Computed values

[r2SCAN+rVV10] a shorted capacitor of polar (Pca21) Hf0.5Zr0.5O2 (001) between Au(110) electrodes, 8 cation planes thick, ordered alloy, fcc Au strained to fit the film, abrupt single-domain model, polarization counted from cubic fluorite, at the interface that the polarization points away from (remark: not checked against measurements; the electrode is strained by up to 6.0%; an electrode reconstructed; the film reconstructed here): interfacial O–Au contact density (O in the film, Au in the electrode) = 7.6 per nm², min. contact length (film O to electrode Au) = 2.12 Å, average O(film)–Au(electrode) bond length = 2.21 Å, interfacial Zr–Au contact density (Zr in the film, Au in the electrode) = 3.8 per nm², min. contact length (film Zr to electrode Au) = 3.20 Å, average Zr(film)–Au(electrode) bond length = 3.41 Å